Q: What does HSE give for Ag2B2TeS2Se (space group C2)?
A: The computed band gap is 1.98 eV.

Q: What does LDA give for Ba₂SrSnO (space group P4/mmm)?
A: The θ_D from elastic constants is 250.9 K.

Task: estimate the GGA-PBEsol result for Ba2GaAl (space group R3m).
Answer: volume 38.4 Å^3/atom

Q: What does mBJ give for Cs₃SO₄F (space group P4̄3m) (remark: doubtful)?
A: The hole effective mass m_h* harmonically averaged over directions is 4.445 m_0.